Y2Cu2O2TeSe (P4mm) by r2SCAN shifted to the HSE06 gap => RI at 589 nm (polarization ⊥ c) 3.03, index of refraction along c at a wavelength of 589 nm 2.87
Cs$_2$RbAg$_2$Br$_7$ (I4/mmm) by r2SCAN+rVV10 => wavelength of the reflectance dip 470 nm, minimum reflectance of the dip 1 %
FrF5 (C2/c) by r2SCAN => formation enthalpy -1.0 eV per atom
ScNb2Ru3 (P4/mmm) by r2SCAN => Sc 3d projected DOS at the Fermi level (states/eV per Sc atom) 0.15, Nb 4d projected DOS at the Fermi level (states/eV per Nb atom) 0.72, Ru 4d projected DOS at the Fermi level (states/eV per Ru atom) 0.50
Hf$_3$MnPt$_{12}$ (P4/mmm) by r2SCAN => distance between the nearest hafnium and platinum atoms 2.78 Å, distance between the nearest manganese and platinum atoms 2.79 Å, nearest-neighbour Pt–Pt distance 2.79 Å
Ba$_4$AgGa (P4/mmm) by r2SCAN+rVV10 => Ba 5p PDOS per atom integrated over occupied states 6.0, occupied Ba 5p band centre relative to E$_F$ -14.34 eV, Ag 4d PDOS per atom integrated over occupied states 9.9, occupied Ag 4d band centre relative to E$_F$ -4.79 eV, Ga 4s PDOS per atom integrated over occupied states 1.7, occupied Ga 4s band centre relative to E$_F$ -5.59 eV
K$_3$CuAu$_2$Cl$_9$ (P$\bar{3}$m1) by r2SCAN+rVV10 => mean atomic volume 24 Å3/atom
paraelectric antimony sulfoiodide (Pnma), 121Sb Mössbauer spectrum by r2SCAN+rVV10 => isomer shift at Sb nuclei (InSb standard) -6.40 mm/s, electric quadrupole interaction parameter eQV_zz for antimony 8.78 mm/s, V$_{zz}$ at the Sb nucleus -20.0 ×10²¹ V/m², asymmetry parameter of the electric field gradient at Sb 0.10
La$_2$BiAs (P6$_3$/mmc) by r2SCAN+rVV10 => 450 nm reflectance 37 %, 550 nm reflectance 38 %, 633 nm reflectance 35 %, 650 nm reflectance 35 %
LaZnAl (Pnma) by r2SCAN => elastic constant C$_{11}$ 111 GPa, elastic constant C$_{12}$ 29.0 GPa, elastic constant C$_{13}$ 43.9 GPa, elastic constant C$_{22}$ 121 GPa, elastic constant C$_{23}$ 26.5 GPa, elastic constant C$_{33}$ 73.5 GPa
MgFeGeO$_4$ (Imma) by r2SCAN+U => calculated band-gap energy 2.1 eV
V2O3F3 (Cm) by r2SCAN+U+rVV10 => elastic constant C$_{44}$ 15.0 GPa, elastic constant C$_{55}$ 96.7 GPa, elastic constant C$_{66}$ 15.8 GPa, elastic constant C$_{15}$ -20.1 GPa, elastic constant C$_{25}$ 2.3 GPa, elastic constant C$_{35}$ -6.4 GPa